DFT results

r²SCAN run on tetragonal Pt6MnGe (P4/mmm) finished: average volume per atom = 15.1 A^3/atom